Relaxed structures from a DFT study of Cu on Al's site at the Al core of the 30° Shockley partial in AlAs (F-43m)

They can include metastable forms and reference structures, such as a clean host or a free molecule. Learned potentials proposed many of the starting structures, and made any amorphous part.

The defect in the dipole's cell (Al287As288Cu, charge -1, net moment 1 μB), relaxed in r2SCAN:
576
Lattice="21.4726 -19.6914 0.9582 20.3661 19.6914 -0.876 0 0 16.0645" pbc="T T T"
As 12.513 9.415 -0.377
Al 14.849 10.229 -0.257
Al 28.774 10.249 -0.313
As 17.218 6.141 -0.205
As 24.191 6.134 -0.169
Al 19.542 6.954 -0.171
Al 26.503 6.954 -0.225
As 19.516 9.412 -0.189
As 26.469 9.41 -0.234
Al 21.837 10.229 -0.183
As 14.873 12.692 -0.237
As 21.84 12.688 -0.152
Al 17.205 13.512 -0.162
Al 24.157 13.511 -0.18
As 21.951 2.857 -0.085
Al 17.28 3.684 -0.136
Al 24.262 3.676 -0.107
As 17.267 15.972 -0.078
As 24.19 15.969 -0.106
Al 19.603 16.806 -0.052
Al 15.191 0.405 0.037
Al 22.079 0.401 0.042
As 12.932 -0.437 0.091
Al 29.157 0.432 0.055
Al 26.925 -2.858 0.245
Al 12.979 -2.895 0.267
As 29.343 -6.956 0.387
As 31.7 -3.594 0.392
Al 10.739 -6.254 0.462
Al 31.668 -6.074 0.479
As 10.738 -3.843 0.47
As 8.405 -7.002 0.593
Al 6.131 -2.873 0.716
Al 34.074 -2.815 0.779
As 6.208 -0.408 0.875
Al 3.954 0.429 0.947
As 34.246 -0.404 1.082
As 41.266 -0.423 1.057
Al 38.965 0.406 1.113
As 4.237 2.882 1.199
Al 6.602 3.673 1.272
Al 34.536 3.782 1.442
As 6.655 6.14 1.371
As 34.606 6.227 1.493
Al 9.002 6.926 1.548
Al 11.345 10.26 1.608
Cu 32.288 0.671 1.713
As 11.431 2.809 1.661
As 32.288 2.983 1.662
As 13.705 6.132 1.707
Al 29.963 7.012 1.657
As 29.941 9.457 1.676
Al 13.75 3.668 1.781
Al 27.721 3.691 1.83
As 20.709 6.134 1.845
As 27.667 6.152 1.777
Al 23.026 6.95 1.836
Al 16.035 6.951 1.789
As 16.022 9.413 1.763
As 22.994 9.406 1.822
Al 18.35 10.229 1.816
Al 25.309 10.223 1.782
As 18.365 12.69 1.846
As 25.3 12.677 1.813
As 18.459 2.862 1.893
As 25.422 2.857 1.906
Al 20.776 3.677 1.908
Al 20.689 13.511 1.865
As 20.742 15.971 1.947
Al 23.065 16.807 1.926
As 9.535 -0.596 1.995
Al 25.582 0.399 2.025
As 16.303 -0.413 2.088
As 23.271 -0.42 2.051
As 30.277 -0.384 2.124
Al 11.713 0.378 2.057
Al 18.605 0.408 2.05
As 18.762 -16.82 2.186
Al 21.076 -15.989 2.156
As 21.145 -13.527 2.237
Al 23.469 -12.709 2.249
Al 21.144 -6.144 2.248
As 21.086 -3.688 2.18
Al 16.428 -2.869 2.202
Al 23.404 -2.874 2.188
Al 16.541 -12.672 2.291
As 16.541 -10.22 2.321
As 23.493 -10.247 2.279
Al 18.852 -9.411 2.278
Al 25.82 -9.434 2.325
As 18.828 -6.956 2.261
As 25.814 -6.973 2.299
Al 14.177 -6.152 2.339
As 14.129 -3.696 2.288
As 28.114 -3.693 2.283
Al 30.434 -2.803 2.333
Al 28.142 -6.149 2.369
Al 9.555 -2.959 2.447
As 30.495 -10.284 2.467
Al 11.895 -9.439 2.452
As 11.879 -6.995 2.482
As 32.835 -6.953 2.515
Al 7.242 -6.195 2.615
Al 35.177 -6.162 2.72
As 7.252 -3.754 2.682
As 35.227 -3.702 2.793
Al 37.575 -2.878 2.89
Al 7.515 0.399 2.853
As 2.844 -0.419 2.961
Al 0.552 0.417 3.015
Al 35.449 0.424 3.048
As 37.757 -0.418 3.091
As 7.8 2.835 3.284
As 35.674 2.877 3.401
Al 33.434 7 3.517
Al 10.175 3.582 3.598
Al 31.117 3.813 3.597
As 10.179 6.071 3.589
As 12.512 9.412 3.64
As 31.107 6.249 3.667
Al 12.508 6.934 3.691
Al 28.781 10.25 3.698
As 14.946 2.852 3.828
As 28.863 2.881 3.845
As 17.213 6.132 3.812
As 24.193 6.136 3.844
Al 19.538 6.948 3.846
Al 26.502 6.963 3.786
As 19.516 9.408 3.826
As 26.472 9.418 3.781
Al 14.846 10.231 3.76
Al 21.837 10.227 3.833
As 14.867 12.698 3.781
Al 24.164 13.511 3.836
As 21.949 2.857 3.926
Al 17.274 3.673 3.882
Al 24.256 3.678 3.902
As 21.845 12.687 3.864
Al 17.2 13.513 3.853
As 17.254 15.975 3.936
As 24.209 15.973 3.912
Al 22.097 0.402 4.042
Al 28.972 0.416 3.979
Al 19.587 16.805 3.963
As 19.799 -0.419 4.052
As 26.69 -0.427 4.082
Al 15.096 0.4 4.076
As 22.221 -16.812 4.159
Al 17.61 -15.989 4.206
Al 24.554 -15.987 4.171
As 17.608 -3.695 4.204
As 24.58 -3.699 4.22
Al 19.913 -2.874 4.178
As 12.777 -0.429 4.17
As 17.673 -13.524 4.285
As 24.627 -13.525 4.26
Al 19.987 -12.704 4.252
Al 26.962 -12.716 4.326
As 20.004 -10.242 4.283
As 26.993 -10.249 4.346
Al 15.375 -9.423 4.339
Al 22.324 -9.427 4.283
As 15.354 -6.971 4.329
As 22.309 -6.967 4.265
Al 24.633 -6.157 4.292
Al 17.662 -6.15 4.271
Al 12.957 -2.881 4.294
Al 26.904 -2.878 4.251
As 13.069 -10.25 4.43
As 29.338 -6.96 4.403
As 31.684 -3.624 4.4
Al 29.329 -9.436 4.452
Al 10.701 -6.159 4.491
Al 31.669 -6.106 4.497
As 10.659 -3.691 4.51
As 8.399 -6.994 4.608
Al 6.166 -2.896 4.728
Al 34.042 -2.878 4.79
As 6.364 -0.431 4.872
Al 4.054 0.415 4.959
As 34.307 -0.414 5.102
As 41.195 -0.421 5.073
Al 38.896 0.417 5.121
As 4.255 2.875 5.213
Al 6.608 3.68 5.278
Al 32.194 0.662 5.404
Al 34.584 3.749 5.436
As 6.658 6.144 5.383
As 34.585 6.195 5.511
As 32.251 3.038 5.63
Al 9.003 6.929 5.56
Al 11.347 10.257 5.626
As 11.394 2.782 5.695
As 13.694 6.114 5.726
Al 29.947 7.019 5.683
As 29.937 9.46 5.695
Al 13.737 3.645 5.804
Al 27.697 3.701 5.837
As 27.654 6.157 5.794
Al 16.029 6.94 5.804
As 16.018 9.404 5.776
As 22.994 9.403 5.838
Al 18.347 10.224 5.83
Al 25.308 10.217 5.8
As 25.296 12.67 5.833
As 18.468 2.86 5.906
As 25.405 2.86 5.922
Al 20.783 3.676 5.925
As 20.712 6.133 5.86
Al 23.028 6.947 5.852
As 18.364 12.685 5.857
Al 20.688 13.508 5.877
Al 23.059 16.808 5.933
As 30.157 -0.417 6.045
Al 18.634 0.406 6.042
As 20.739 15.969 5.952
As 16.344 -0.424 6.053
As 23.231 -0.427 6.078
Al 25.522 0.404 6.06
As 18.742 -16.815 6.205
Al 21.063 -15.986 6.174
As 21.078 -3.695 6.201
Al 16.444 -2.879 6.205
Al 23.393 -2.881 6.208
Al 11.654 0.373 6.235
As 21.138 -13.525 6.254
Al 16.53 -12.691 6.306
Al 23.462 -12.703 6.266
As 16.53 -10.236 6.34
As 23.49 -10.242 6.295
Al 18.844 -9.423 6.295
Al 25.82 -9.431 6.344
As 18.822 -6.966 6.282
As 25.815 -6.968 6.316
Al 14.189 -6.172 6.342
Al 21.137 -6.152 6.267
As 14.149 -3.718 6.275
As 28.109 -3.682 6.301
Al 11.899 -9.461 6.443
As 11.892 -7.022 6.443
Al 28.146 -6.149 6.389
Al 30.448 -2.863 6.356
As 30.496 -10.283 6.483
As 32.836 -6.955 6.538
Al 7.241 -6.215 6.639
Al 9.544 -3.017 6.622
Al 35.174 -6.151 6.737
As 7.234 -3.771 6.723
As 35.212 -3.679 6.824
Al 37.569 -2.88 6.908
As 2.837 -0.416 6.928
Al 0.545 0.42 6.99
Al 7.358 0.431 6.975
As 37.711 -0.415 7.115
As 9.539 -0.61 7.243
Al 35.41 0.447 7.219
As 7.777 2.855 7.306
As 35.647 2.896 7.447
Al 33.43 6.997 7.545
Al 10.167 3.599 7.629
As 10.173 6.082 7.606
Al 31.094 3.772 7.69
As 31.108 6.216 7.668
Al 12.507 6.936 7.709
As 12.513 9.413 7.657
Al 28.772 10.239 7.719
As 14.97 2.855 7.84
As 17.22 6.138 7.826
Al 26.497 6.953 7.814
As 19.516 9.409 7.842
As 26.466 9.407 7.802
Al 14.848 10.231 7.771
As 14.872 12.698 7.788
As 21.949 2.855 7.949
As 28.835 2.887 7.853
Al 17.289 3.682 7.895
Al 24.257 3.677 7.932
As 24.188 6.133 7.865
Al 19.544 6.951 7.862
Al 21.837 10.224 7.85
As 21.836 12.683 7.88
Al 17.206 13.511 7.865
Al 24.152 13.501 7.853
As 17.264 15.972 7.943
As 24.172 15.959 7.926
Al 28.974 0.443 8.02
Al 19.598 16.806 7.974
As 12.994 -0.465 8.128
As 19.775 -0.418 8.082
As 26.695 -0.422 8.071
Al 15.241 0.41 8.062
Al 22.078 0.399 8.076
As 22.221 -16.811 8.167
Al 17.6 -15.987 8.229
Al 24.555 -15.985 8.181
As 17.6 -3.694 8.225
As 24.578 -3.697 8.236
Al 19.907 -2.874 8.198
As 17.664 -13.525 8.305
As 24.626 -13.524 8.271
Al 19.982 -12.705 8.27
Al 26.964 -12.721 8.343
As 20.002 -10.244 8.3
Al 22.322 -9.428 8.301
As 22.308 -6.968 8.282
Al 17.655 -6.152 8.29
Al 24.632 -6.156 8.31
Al 13.019 -2.927 8.3
Al 26.901 -2.873 8.277
As 26.994 -10.252 8.363
As 13.055 -10.245 8.448
Al 15.367 -9.428 8.359
As 15.346 -6.973 8.351
As 29.338 -6.959 8.422
As 31.689 -3.614 8.431
Al 29.329 -9.436 8.468
Al 10.749 -6.309 8.49
Al 31.669 -6.1 8.516
As 10.781 -3.898 8.496
As 8.405 -7.013 8.625
Al 6.109 -2.9 8.745
Al 34.045 -2.819 8.84
As 6.15 -0.429 8.903
Al 3.909 0.441 8.986
As 41.234 -0.42 9.071
Al 38.935 0.414 9.118
As 34.183 -0.367 9.198
As 4.235 2.886 9.233
Al 6.601 3.677 9.311
As 6.654 6.142 9.406
Al 34.538 3.753 9.496
As 34.584 6.199 9.537
Al 9.001 6.931 9.583
Al 11.347 10.26 9.643
As 11.443 2.816 9.689
As 32.231 3.019 9.671
As 13.709 6.135 9.739
Al 29.955 7.009 9.698
As 29.941 9.452 9.709
As 9.599 -0.618 9.793
Al 13.766 3.674 9.813
As 27.663 6.145 9.815
Al 16.04 6.952 9.819
As 16.023 9.413 9.79
Al 18.351 10.229 9.847
Al 25.311 10.223 9.819
As 25.302 12.678 9.846
As 18.467 2.862 9.927
As 25.421 2.857 9.947
Al 20.783 3.677 9.947
Al 27.721 3.687 9.894
As 20.712 6.135 9.879
Al 23.029 6.95 9.874
As 22.995 9.407 9.856
As 18.364 12.69 9.875
Al 20.688 13.511 9.896
As 30.075 -0.434 10.014
As 20.735 15.971 9.973
Al 23.056 16.805 9.959
As 16.332 -0.417 10.116
As 23.256 -0.424 10.095
Al 11.795 0.396 10.06
Al 18.628 0.408 10.087
Al 25.557 0.401 10.084
As 18.745 -16.816 10.216
Al 21.065 -15.986 10.186
As 21.082 -3.692 10.217
Al 16.446 -2.875 10.234
Al 23.398 -2.878 10.228
As 21.138 -13.526 10.269
Al 16.527 -12.689 10.33
Al 23.463 -12.708 10.283
As 23.488 -10.246 10.312
Al 18.845 -9.421 10.313
As 18.824 -6.964 10.298
As 25.809 -6.973 10.333
Al 21.139 -6.15 10.283
As 14.152 -3.714 10.322
As 28.094 -3.696 10.321
As 16.531 -10.234 10.357
Al 25.817 -9.434 10.36
Al 14.188 -6.17 10.37
Al 28.138 -6.155 10.408
Al 9.575 -3.02 10.428
Al 30.417 -2.842 10.367
Al 32.209 0.67 10.356
As 30.495 -10.281 10.501
Al 11.901 -9.462 10.486
As 11.892 -7.021 10.512
As 32.839 -6.952 10.553
Al 7.246 -6.199 10.647
Al 35.183 -6.16 10.748
As 7.257 -3.751 10.705
As 35.238 -3.697 10.824
Al 7.5 0.399 10.8
Al 37.592 -2.885 10.922
As 2.815 -0.421 10.987
Al 0.532 0.422 11.033
As 37.809 -0.43 11.114
Al 35.511 0.379 11.194
As 7.824 2.818 11.303
As 35.662 2.858 11.455
Al 10.197 3.59 11.636
As 10.182 6.076 11.617
Al 33.435 7 11.571
Al 31.15 3.823 11.729
As 31.106 6.257 11.699
Al 12.512 6.938 11.725
As 12.514 9.415 11.674
Al 28.781 10.252 11.733
As 17.216 6.137 11.843
Al 26.508 6.958 11.831
As 26.474 9.415 11.817
Al 14.849 10.229 11.787
As 14.872 12.692 11.805
As 14.955 2.859 11.86
As 28.895 2.858 11.884
Al 17.281 3.678 11.914
As 24.197 6.135 11.881
Al 19.541 6.952 11.879
As 19.517 9.412 11.859
Al 21.838 10.231 11.867
As 21.846 12.692 11.895
Al 17.203 13.511 11.886
Al 24.165 13.515 11.869
As 24.213 15.977 11.938
As 21.957 2.858 11.967
Al 24.266 3.676 11.952
As 17.261 15.97 11.97
Al 19.592 16.804 11.996
As 19.805 -0.416 12.1
As 26.704 -0.423 12.118
Al 15.118 0.407 12.087
Al 22.107 0.403 12.097
Al 29.009 0.383 12.075
As 22.216 -16.809 12.185
Al 17.597 -15.992 12.244
Al 24.55 -15.984 12.205
As 17.61 -3.692 12.245
Al 19.916 -2.872 12.217
As 12.809 -0.433 12.158
As 17.668 -13.527 12.321
As 24.626 -13.522 12.292
Al 19.983 -12.705 12.287
As 20.002 -10.243 12.318
Al 22.322 -9.426 12.318
As 22.308 -6.967 12.3
Al 24.632 -6.154 12.329
Al 17.662 -6.148 12.307
As 24.579 -3.697 12.256
Al 12.966 -2.889 12.311
Al 26.903 -2.872 12.302
Al 26.963 -12.714 12.363
As 26.996 -10.246 12.38
Al 15.376 -9.424 12.378
As 15.355 -6.971 12.37
As 29.346 -6.951 12.437
As 31.707 -3.59 12.431
As 13.07 -10.25 12.472
Al 29.332 -9.429 12.486
Al 10.706 -6.165 12.503
Al 31.675 -6.081 12.528
As 10.669 -3.698 12.504
As 8.401 -6.991 12.64
Al 6.17 -2.886 12.759
Al 34.092 -2.852 12.843
As 6.378 -0.422 12.854
Al 4.06 0.414 12.963
Al 32.299 0.668 12.959
As 41.226 -0.423 13.103
As 34.449 -0.445 13.24
Al 38.939 0.417 13.157
As 4.26 2.872 13.238
Al 6.619 3.661 13.311
As 6.664 6.132 13.409
Al 34.575 3.751 13.502
As 34.598 6.202 13.555
Al 9.006 6.927 13.595
As 11.417 2.807 13.716
As 32.287 3.004 13.708
Al 29.955 7.023 13.727
As 29.939 9.466 13.729
Al 11.345 10.265 13.657
Al 13.747 3.661 13.837
As 13.703 6.127 13.758
As 27.668 6.143 13.83
Al 16.034 6.949 13.837
As 16.021 9.411 13.808
Al 25.31 10.224 13.833
As 18.466 2.864 13.941
Al 27.739 3.678 13.89
As 20.712 6.136 13.894
Al 23.029 6.95 13.887
As 22.995 9.407 13.871
Al 18.35 10.229 13.864
As 18.366 12.69 13.892
As 25.3 12.677 13.864
Al 20.69 13.514 13.911
As 25.432 2.857 13.963
Al 20.782 3.678 13.96
As 20.745 15.974 13.987
Al 23.069 16.812 13.966
As 16.323 -0.416 14.092
As 23.268 -0.419 14.127
As 30.307 -0.352 14.073
Al 18.62 0.409 14.08
Al 25.578 0.401 14.125
As 18.747 -16.812 14.234
Al 21.064 -15.984 14.204
As 21.084 -3.688 14.239
Al 16.431 -2.871 14.238
Al 23.401 -2.874 14.248
Al 11.647 0.382 14.177
As 21.142 -13.522 14.285
Al 16.535 -12.683 14.347
Al 23.465 -12.7 14.3
As 23.495 -10.238 14.327
Al 18.848 -9.416 14.331
As 18.825 -6.959 14.318
As 25.824 -6.96 14.348
Al 21.141 -6.145 14.302
As 14.134 -3.703 14.315
As 28.134 -3.666 14.332
As 16.536 -10.228 14.378
Al 25.824 -9.424 14.377
Al 14.182 -6.157 14.376
Al 28.155 -6.131 14.421
Al 30.467 -2.791 14.381
As 30.497 -10.284 14.514
Al 11.895 -9.44 14.479
As 11.881 -6.996 14.479
As 32.835 -6.948 14.568
Al 9.553 -2.966 14.601
Al 7.243 -6.196 14.673
As 7.246 -3.755 14.75
Al 35.183 -6.169 14.768
As 35.238 -3.718 14.854
Al 37.582 -2.88 14.945
As 9.589 -0.586 14.969
As 2.863 -0.414 14.954
Al 0.567 0.418 15.028
Al 7.425 0.413 14.971
As 37.816 -0.426 15.156
Al 35.526 0.418 15.282
As 7.787 2.846 15.337
As 35.678 2.888 15.487
As 10.176 6.077 15.637
Al 33.432 7.018 15.577
Al 10.172 3.588 15.659
As 31.122 6.22 15.702
Al 12.506 6.938 15.74
Al 31.165 3.767 15.762
As 14.963 2.857 15.875
As 28.892 2.878 15.902
As 19.77 -0.413 16.115
As 26.815 -0.402 16.123
As 22.226 -16.811 16.196
Al 24.561 -15.989 16.21
Al 19.902 -2.869 16.23
Al 17.608 -15.984 16.267
As 17.68 -13.519 16.338
As 24.631 -13.526 16.301
Al 19.991 -12.7 16.303
As 20.011 -10.238 16.333
Al 22.329 -9.421 16.333
As 22.318 -6.961 16.314
Al 17.652 -6.141 16.322
Al 24.642 -6.145 16.341
As 17.591 -3.684 16.259
As 24.598 -3.685 16.268
Al 26.969 -12.724 16.371
As 26.998 -10.254 16.392
Al 15.368 -9.412 16.392
As 15.34 -6.957 16.385
As 13.055 -10.221 16.481
Al 29.332 -9.433 16.499
